Computed values

| Compound | Space group | System | Method | Remark | Result |
|---|---|---|---|---|---|
| Cd2LaTaN4 | I-4m2, no. 119 | at 12 GPa | LDA | - | density of electronic states g(E) within roughly 0.2 eV on either side of the Fermi level 0.075 states/eV per atom |
| MnFeCo2 | P4mm | +1% uniaxial strain along [100] | LDA | doubtful | density of electronic states g(E) within roughly 0.2 eV on either side of the Fermi level 1.543 states/eV per atom; mean Fermi velocity ⟨vF⟩ 2.580 10⁵ m/s; degree of spin polarisation around EF -15.87 %; maximum atom-resolved spin moment 1.415 μB |
| In2Cu | Fm-3m, no. 225 | - | LDA | - | density of electronic states g(E) within roughly 0.2 eV on either side of the Fermi level 0.322 states/eV per atom; mean Fermi velocity ⟨vF⟩ 12.93 10⁵ m/s |
| VNbS4 | - | atomically thin sheet | PW91 | - | density of electronic states g(E) within roughly 0.2 eV on either side of the Fermi level 0.486 states/eV per atom; degree of spin polarisation around EF -29.14 %; maximum atom-resolved spin moment 0.961 μB |
| CoNi2Si6 | Immm, no. 71 | -1.5% biaxial strain in the (001) plane | PBEsol | - | density of electronic states g(E) within roughly 0.2 eV on either side of the Fermi level 0.134 states/eV per atom |
| PbCdSnTe4 | R3m, no. 160 | -4.5% uniaxial strain along [0001] | rev-vdW-DF2 | - | density of electronic states g(E) within roughly 0.2 eV on either side of the Fermi level 0.570 states/eV per atom |
| TiPt2NiSi4 | Pm, no. 6 | +2.4% biaxial strain in the (010) plane, other dimensions held | PBE | - | density of electronic states g(E) within roughly 0.2 eV on either side of the Fermi level 0.610 states/eV per atom; strain energy per atom 16.65 meV per atom; direction-averaged in-plane stress σip (positive for tension) 7.373 GPa |
| ZrNiAl-type HfRuP | - | - | PBE | - | density of electronic states g(E) within roughly 0.2 eV on either side of the Fermi level 0.585 states/eV per atom |
| Hg4SSeTe2 | Pmm2, no. 25 | - | PBE | - | density of electronic states g(E) within roughly 0.2 eV on either side of the Fermi level 0.521 states/eV per atom |
| YZrS2 | R-3m, no. 166 | at 6 GPa | PBE | - | density of electronic states g(E) within roughly 0.2 eV on either side of the Fermi level 0.453 states/eV per atom; mean Fermi velocity ⟨vF⟩ 7.571 10⁵ m/s |
| Si4GeSn3 | P2, no. 3 | +0.75% shear strain between [001] and [010] | TPSS | - | density of electronic states g(E) within roughly 0.2 eV on either side of the Fermi level 0.029 states/eV per atom; strain energy per atom 0.207 meV per atom; shear stress σs 0.343 GPa |
| La2RuScO6 | P4/mmm, no. 123 | at 3 GPa | PBEsol | - | density of electronic states g(E) within roughly 0.2 eV on either side of the Fermi level 0.339 states/eV per atom; degree of spin polarisation around EF -19.14 % |